Computed values

Within diffusion Monte Carlo on cohesion (with LDA's fixed nodes), chalcopyrite MgSiAs2 is found to have a DMC cohesive energy of 3.42 eV/atom.